L21 MnNi2Ge, (110) facet, 8.1 Å thick layer | DFT (LDA) | vacuum work function 4.47 eV
orthorhombic TiMoN (Imma), (110) facet, 7.4 Å thick layer | DFT-PBEsol | vacuum work function 3.49 eV